Calculations on CaPtGe (space group P2$_{1}$/c, #14) with r2SCAN meta-GGA yield an absorption cross section per unit volume of a small sphere in water from 400 to 700 nm of 19 μm²/μm³ and an absorption cross section per unit volume of a small sphere in water from 700 to 1350 nm of 4.4 μm²/μm³.
With r2SCAN meta-GGA, we obtain for Y$_{4}$Ir$_{2}$InGe$_{4}$ (space group C2/m, #12) an absorption cross section per unit volume of a small sphere in water from 400 to 700 nm of 12 μm²/μm³ and an absorption cross section per unit volume of a small sphere in water from 700 to 1350 nm of 4.5 μm²/μm³.
With r2SCAN meta-GGA, we obtain for Sc4Ru3Pt (space group R-3m) an absorption cross section per unit volume of a small sphere in water from 400 to 700 nm of 16 μm²/μm³ and an absorption cross section per unit volume of a small sphere in water from 700 to 1350 nm of 7.6 μm²/μm³.
Calculations on La$_{3}$Cu$_{11}$ (space group Immm, #71) with r2SCAN meta-GGA yield an absorption cross section per unit volume of a small sphere in water from 400 to 700 nm of 20 μm²/μm³ and an absorption cross section per unit volume of a small sphere in water from 700 to 1350 nm of 4.8 μm²/μm³.
With r2SCAN meta-GGA, we obtain for LaRhIr$_{2}$B$_{2}$ (space group Cmmm, #65) an absorption cross section per unit volume of a small sphere in water from 400 to 700 nm of 14 μm²/μm³ and an absorption cross section per unit volume of a small sphere in water from 700 to 1350 nm of 4.7 μm²/μm³.
Calculations on Ti4AgAu (space group P4/mmm) with r2SCAN meta-GGA yield an absorption cross section per unit volume of a small sphere in water from 400 to 700 nm of 14 μm²/μm³ and an absorption cross section per unit volume of a small sphere in water from 700 to 1350 nm of 3.9 μm²/μm³.
With r2SCAN meta-GGA, we obtain for YTiRh$_{2}$ (space group P4/mmm, #123) an absorption cross section per unit volume of a small sphere in water from 400 to 700 nm of 13 μm²/μm³ and an absorption cross section per unit volume of a small sphere in water from 700 to 1350 nm of 5.8 μm²/μm³.
Calculations on RhPd$_{2}$Ga$_{3}$ (space group P4/mmm, #123) with r2SCAN meta-GGA yield an absorption cross section per unit volume of a small sphere in water from 400 to 700 nm of 22 μm²/μm³ and an absorption cross section per unit volume of a small sphere in water from 700 to 1350 nm of 5.3 μm²/μm³.
With r2SCAN+rVV10, we obtain for Ba6Pd2HBr3 (space group C2/m) an absorption cross section per unit volume of a small sphere in water from 400 to 700 nm of 22 μm²/μm³ and an absorption cross section per unit volume of a small sphere in water from 700 to 1350 nm of 18 μm²/μm³.
With r2SCAN meta-GGA, we obtain for Ca4Ir8As7 (space group P21/m) an absorption cross section per unit volume of a small sphere in water from 400 to 700 nm of 16 μm²/μm³ and an absorption cross section per unit volume of a small sphere in water from 700 to 1350 nm of 6.5 μm²/μm³.
With r2SCAN meta-GGA, we obtain for Ca$_{4}$InSi$_{3}$ (space group Pmm2, #25) an absorption cross section per unit volume of a small sphere in water from 400 to 700 nm of 13 μm²/μm³ and an absorption cross section per unit volume of a small sphere in water from 700 to 1350 nm of 5.9 μm²/μm³.
Calculations on B2 TbZn with r2SCAN meta-GGA yield an absorption cross section per unit volume of a small sphere in water from 400 to 700 nm of 16 μm²/μm³ and an absorption cross section per unit volume of a small sphere in water from 700 to 1350 nm of 5.8 μm²/μm³.
Calculations on Cu$_{3}$WTe$_{4}$ (space group P-43m, #215) with r2SCAN+rVV10 yield an absorption cross section per unit volume of a small sphere in water from 400 to 700 nm of 12 μm²/μm³ and an absorption cross section per unit volume of a small sphere in water from 700 to 1350 nm of 1.4 μm²/μm³.
Calculations on Fe$_{6}$CoAl (space group P4/mmm, #123) with r2SCAN meta-GGA yield an absorption cross section per unit volume of a small sphere in water from 400 to 700 nm of 16 μm²/μm³ and an absorption cross section per unit volume of a small sphere in water from 700 to 1350 nm of 5.0 μm²/μm³.
With r2SCAN meta-GGA, we obtain for UCo$_{2}$Si$_{2}$ (space group I4/mmm, #139) an absorption cross section per unit volume of a small sphere in water from 400 to 700 nm of 17 μm²/μm³ and an absorption cross section per unit volume of a small sphere in water from 700 to 1350 nm of 5.6 μm²/μm³.
Calculations on Ti$_{5}$Sn$_{3}$O (space group P6$_{3}$/mcm, #193) with r2SCAN meta-GGA yield an absorption cross section per unit volume of a small sphere in water from 400 to 700 nm of 15 μm²/μm³ and an absorption cross section per unit volume of a small sphere in water from 700 to 1350 nm of 5.4 μm²/μm³.